First-principles data

r²SCAN run on LaAg2Al2 (space group I4/mmm) finished: resistivity from phonons at 300 K (in the basal plane) = 21.07 μΩ cm, resistivity from phonons at 300 K (along c) = 14.96 μΩ cm, electron-phonon coupling constant λ = 0.428, electrons' mean free path at 300 K = 7.248 nm
r²SCAN run on W2Ru2CuAl3 (space group P4mm) finished: resistivity from phonons at 300 K (in the basal plane) = 50.27 μΩ cm, resistivity from phonons at 300 K (along c) = 82.54 μΩ cm, electron-phonon coupling constant λ = 0.818, electrons' mean free path at 300 K = 2.421 nm
r²SCAN run on Zr4V2CN5 (space group P3m1) (remark: doubtful) finished: resistivity from phonons at 300 K (in the basal plane) = 164.3 μΩ cm, resistivity from phonons at 300 K (along c) = 141.6 μΩ cm, electron-phonon coupling constant λ = 0.599, electrons' mean free path at 300 K = 1.970 nm
r²SCAN run on Ir2Ti2Ca (space group I4/mmm, #139) finished: resistivity from phonons at 300 K (in the basal plane) = 38.54 μΩ cm, resistivity from phonons at 300 K (along c) = 31.25 μΩ cm, electron-phonon coupling constant λ = 0.348, electrons' mean free path at 300 K = 5.040 nm